First-principles data

formula; symmetry; system; theory; remark; density of electronic states g(E) within roughly 0.4 eV on either side of the Fermi level [states/eV per atom]
PdPt3CaB; P6/mmm; substitutional Sr on the Ca site (Sr_Ca) (18-fold site), 16.7% Sr-doped; r2SCAN; -; 0.405
Ru2CaBaO6; Pmn2_1; -; r2SCAN; doubtful: a missing or small moment may come from starting with too little spin, or none; 0.802